Calculated properties

Crystal & Space group & Case & Functional & Remark & Result \\
\hline
non-crystalline InGaZnO$_{4}$ formed by cooling at 270 kelvin per picosecond & - & In atom (bonded to 6 O; 2.37 Å from the defect) at an O vacancy (charge 0; the missing O was bonded to 1 In, 1 Ga and 2 Zn; nearest metals Zn at 1.7 Å, Zn at 1.7 Å, Ga at 1.7 Å, In at 2.4 Å and In at 3.4 Å) & HSE06 on r2SCAN geometries & such values missed their lab check, which had only other elements; a learned potential made the glass; includes a lasting rearrangement of the glass & ¹¹⁵In NQCC (C_Q) -268 MHz \\
pristine Ru(0001) & - & reaction Ru(cymene)(chd) → Ru(cymene)* + chd* (Ru(cymene)(chd) = (1,3-cyclohexadiene)(p-cymene)ruthenium) at a full inhibitor layer of acetic acid (bound by AcOH → C2H3O2* + ½ H2; 7.6 per nm²), less one molecule per cell,, 1.57 nm² surface unit cell, gas-phase pressure of 10 Pa & transition-state theory on optB88-vdW//r2SCAN+rVV10 & not checked against measurements; a surface atom is drawn up, over an unknown barrier; from a constrained structure, not a true saddle; its electronic state is in doubt; with estimated vibrations & lg(k/s⁻¹) for the reaction starting from the adsorbed state, 250 °C -53.7 \\
Pca2_1 ZrO$_{2}$ (010) slab in vacuum (6 cation layers) & - & polar axis: c, adsorbed H$_{2}$O: 4 per face, cell area: 27 Å² & r2SCAN+rVV10 & not checked against measurements & tensile (+) or compressive (−) surface stress along the cell's 5.08 Å axis -1.13 N/m; surface stress component perpendicular to the 5.08 Å axis (positive in tension) -0.02 N/m; magnitude of the shear component of the surface stress along the 5.08 Å axis 0.06 N/m \\
a-Si$_{3}$N$_{4}$ surface bearing 4.3 NH$_{2}$ groups and 4.3 NH groups per nm² & - & reaction N-H* + Mo(MeCp)(CO)2(NO) → N-Mo(CO)2(NO)* + MeCpH (Mo(MeCp)(CO)2(NO) = dicarbonyl(methylcyclopentadienyl)(nitrosyl)molybdenum) at a full inhibitor layer of acetylacetone (enol) (bound by Hacac + NH2* → C5H7O2* + NH3; 3.4 per nm²), less one molecule per cell,, A = 1.16 nm² per cell & HSE06-D3(BJ)//r2SCAN+rVV10 & not checked against measurements; its edge-sharing tetrahedra may be unusually reactive; one patch of a glass that a learned potential made; the slab has a lower form & reaction energy to the adsorbed products, relative to the separated reactants 1.24 eV \\
c-In$_{2}$O$_{3}$ & - & Ca replacing In (Ca$_{\mathrm{In}}$), In position of site symmetry C2, defect charge -1, defect density 1E20/cm³, electron-phonon scattering not included & HSE06 (partly with r2SCAN force constants) + T-matrix and Boltzmann transport & the same calculation in r2SCAN missed its lab check on dopants that give free carriers; the defect's scattering is probably a little low & lattice contribution to the thermal conductivity at 200 K 20.6 W/mK; lattice contribution to the thermal conductivity at 400 K 8.98 W/mK; lattice contribution to the thermal conductivity at 600 K 6.06 W/mK \\
capture of a free electron by vapor-phase CF$_{3}$CH$_{2}$OH with dissociation to CF$_{3}$⁻ + CH$_{2}$OH & - & parent molecule: 2,2,2-trifluoroethanol & B2GP-PLYP-D3(BJ)//ωB97X-D3(BJ) & not checked against measurements & 0 K thermochemical limit for the reaction 2.31 eV \\
gaseous Si2Cl6⁻ & - & doublet, anion of: hexachlorodisilane (HCDS) & ωB97X-D3(BJ) & - & largest Cl-Si-Si angle (at the central atom) 143 degrees \\
organosilicate glass (SiCOH) with one methyl group to each Si (modelled as Si22C22O33H66) & - & reaction Si-O + HCl → Si-Cl + H-O of one molecule with one Si-O bond, at one 1.64 Å bond picked for a low transition state, with the attacked Si bonded to O at 1.61, O at 1.64, O at 1.64 and C at 1.84 Å, and the leaving O to 2 Si at an angle of 127° to the bond & r2SCAN on r2SCAN+rVV10 geometries & not checked against measurements; the glass is a bond-switching model & ΔE(free molecule + empty glass → pre-reaction complex) -0.28 eV \\
H interstitial in amorphous In-Zn-O (In:Zn = 1:3) & - & averaged over sites & HSE06 & a learned potential made the glass; not checked against measurements; leaves out levels buried in the valence band, so may be too shallow; some of its traps are shallow in r2SCAN, and may ionise in a larger cell & filled Kohn-Sham defect level relative to the conduction band minimum (charge -1, as a hydroxyl beside two trapped electrons) -0.39 eV \\
Ta(HBr)NBr* decomposition to TaNBr* and HBr* over the N-terminated (10$\bar{1}$1) facet of epsilon-TaN & - & - & rev-vdW-DF2 & - & length of the breaking Ta-Br bond in the transition state 3.49 Å; magnitude of the imaginary frequency at the transition state in the rigid-slab approximation 17 cm⁻¹; net atomic Bader charges summed over the adsorbate in the transition state 0.05 e; ΔE$_{ZPE}$‡ for the forward reaction 0.00 eV \\
the gas-phase dissociation ZnCl(OSiH3)⁻ → Zn(OSiH3) + Cl⁻ & - & - & ωB97M-V//ωB97X-D3(BJ) & not checked against measurements & E$_{diss}$ at 0 K 1.92 eV \\
gaseous Sr(OH)⁻ & - & singlet, anion of: hydroxostrontium & ωB97X-D3(BJ) & - & Sr Hirshfeld charge -0.49 e; Hirshfeld charge on the OH ligand -0.51 e \\
Rh & Fm-3m & P migration by the interstitial mechanism, under 1 bar of P2, as if the solution stayed dilute and no compound formed & r2SCAN+rVV10 + harmonic transition-state theory on rescaled r2SCAN geometries and vibrations & not checked against measurements; the small cell strains the saddle, raising its energy & common logarithm of the permeability coefficient in atoms per metre per second at 400 °C 3.1; common logarithm of the permeability coefficient in atoms per metre per second at 800 °C 8.6 \\
gas-phase dissociative electron attachment e⁻ + IrCp(CO)(py) → IrCp(CO)⁻ + pyridine & - & py: pyridine & ωB97M-V//ωB97X-D3(BJ) & not checked against measurements & 0 K thermochemical limit for the reaction 0.25 eV \\
substitutional Sc on the Mo site in freestanding 2H-MoSe$_{2}$ monolayer & - & - & HSE06 & - & maximum stable defect charge q$_{max}$ 0.00 e; most negative stable charge state -2 e \\
transition state in the aqueous cleavage of the Ge-H bond of GeH2(GeH3)-H (a cluster model of germanium) by HF2⁻ & - & 3 further explicit waters, etchant at 1 mol/L, direct path with no adduct; at this point: Ge-F forms, Ge-H breaks and H transfer & ωB97M-V/SMD//B3LYP-D4 & - & Wiberg bond order between the central Ge and the leaving H 0.33; IAO charge on the central Ge atom 0.58 e; intrinsic atomic orbital (IAO) charge of the departing hydrogen -0.25 e; Ge-F Wiberg bond order (forming bond) 0.37 \\